{"formula": "Sr3PdCu", "case": "(010) film, about 8 Å thick (on the ordered crystal's own axes), with Ba for the outermost Sr", "xc": "MS-PBEl", "mean density of states in a window of roughly ±0.2 eV centred on EF [states/eV per atom]": 0.757}
{"formula": "hexagonal BeZn2STe2", "sg": "P63mc, no. 186", "xc": "r²SCAN", "calculated direct gap Eg,dir [eV]": 1.012}